* a-InGaZnO$_{4}$ model prepared by cooling at 3 K/ps, Zn atom (neighbours O at 1.87, 1.92 and 2.01 Å; H at 1.65 Å; nearest metal Zn at 2.87 Å; 1.65 Å from the defect) at an O vacancy holding two H (charge 0; as two H on metals; the missing O was bonded to 2 In, 1 Ga and 1 Zn; nearest metals Ga at 1.7 Å, Zn at 2.0 Å, In at 2.2 Å, In at 2.6 Å and Zn at 3.3 Å): DFT-r2SCAN (remark: not checked against measurements; a learned potential made the glass; with the core hole its sign may differ) initial-state Zn 1s binding-energy shift (relative to its element's mean in the defect-free film) 0.76 eV, initial-state Zn 1s binding-energy shift (relative to the same atom without the defect) 0.64 eV